First-principles data

| crystal | space group | case | theory | remark | calculated lowest direct bandgap [eV] |
|---|---|---|---|---|---|
| TiWO5 | Amm2 | +2.4% biaxial strain in the (001) plane | LAK | doubtful: the gap is so narrow that the bands may be crossed or inverted | 0.370 |
| orthorhombic Rb2NiTe2 | Immm | -2% uniaxial strain along [010] | PBE0 | - | 2.678 |
| hexagonal InGaS2 | P-6m2 | +4.5% biaxial strain in the (0001) plane | GW (G0W0 from PBE) | - | 0.921 |
| monoclinic Ba4Cu2O3Se3 | Cm | - | PBEsol+D3(BJ) | - | 0.507 |
| orthorhombic BAlN2 | Pmn21 | - | LDA | - | 4.494 |
| HfPt2SSe5 | - | two-dimensional crystal | HSE06@PBE | - | 1.783 |
| monoclinic Li4YTaO6 | C2 | - | PBE0@PBE | - | 6.593 |
| monoclinic Ge4SSe3 | Pm | +1% biaxial strain in the (001) plane, other dimensions held | WC | - | 0.987 |